Calculations on a loss peak (mostly the O-H stretch of hydrogen-bonded OH bonded to Si) in the infrared difference spectrum (after less before, reacting groups only, field normal to the surface, 20 cm-1 line width) of the step O-H* + O-Hf(NEtMe)3* → (O)2Hf(NEtMe)2* + HNEtMe (earlier: Hf(NEtMe)4 binds at O-H and loses NEtMe as HNEtMe) on amorphous SiO2 surface with 4.1 OH groups per nm² (1.5 nm² per periodic cell) with r²SCAN+rVV10 (remark: such values missed their lab check in r2SCAN+rVV10; one small patch, and a learned potential made the glass; the product may have lower forms) yield a harmonic frequency of 3093 cm^-1.

Calculations on the reaction H2O(g) → OH* + H* (dissociative adsorption; OH goes to the Si atom and H to the Ge atom) at neighbouring atoms of two dimers in one row (bare Si and bare Ge) on clean Si(001)-2x1 (in-plane supercell area 2.36 nm²) with transition-state theory on RPBE//r²SCAN+rVV10 (remark: r2SCAN+rVV10 missed its lab check on barriers; the path was followed in a higher electronic state) yield a log10 r (r in s⁻¹ per free site), from the gas phase at 1 Torr and 400 °C of 1.2, a log10 r (r in s⁻¹ per free site), from the gas phase at 1 Torr and 600 °C of 1.4, a log10 r (r in s⁻¹ per free site), from the gas phase at 1 Torr and 800 °C of 1.5 and a log10 r (r in s⁻¹ per free site), from the gas phase at 1 Torr and 1000 °C of 1.7.

With PW6B95-D3(BJ)//ωB97X-D3(BJ), we obtain for the gas-phase silylation Pt(CH3)2(cod) + SiH4 → Pt(SiH3)(CH3)(cod) + CH4 (cod: 1,5-cyclooctadiene) (remark: not checked against measurements) a H(products) − H(reactants) at 298 K of -100.0 kJ mol⁻¹.

With binary-encounter-Bethe (BEB) theory on Hartree-Fock orbitals with an ωB97M-V threshold, we obtain for gaseous COBr (name: bromooxocarbon) (remark: not checked against measurements) a total cross section for ionization by electron impact at 100 eV of 6.32 Å², a total cross section for ionization by electron impact at 200 eV of 5.05 Å², a total cross section for ionization by electron impact at 500 eV of 2.98 Å² and a total cross section for ionization by electron impact at 1000 eV of 1.82 Å².